Simulation summary

According to r2SCAN+rVV10, a surface Mo atom (bonded to 10 Mo, and to N of the adsorbate; 0.1 Å above the adsorbate-free surface's top heavy atom) beside intact adsorbed HNEtMe on bare Mo(110) surface (0.89 nm⁻² coverage) has a shortest bond length Mo-Mo of 2.72 Å, a longest bond length Mo-Mo of 3.17 Å and a bond length Mo-N (to the adsorbate) of 2.34 Å.